DFT results

| Crystal | Case | Theory | Remark | net growth per cycle (GPC) of Mo at 200 °C [atoms/nm²] |
|---|---|---|---|---|
| thermal atomic layer deposition of molybdenum from Mo(N(CH₃)₂)4 and Si₂H₆ on the Mo(321) surface | doses: 10 Pa for 2 s then 100 Pa for 10 s, with 5 s purges | a mean-field microkinetic model on r2SCAN+rVV10//rev-vdW-DF2 (worse than guessing on published processes) | this model missed its lab check; every site acts as a step edge in the model; the model has no sink for the precursor's carbon, so any that stays limits growth; saturation is unsure, as dense layers rebuild the surface; no growth of Mo, with solid Si3N4 favoured; that may be false, as this functional puts deposition too far uphill | 0.00 |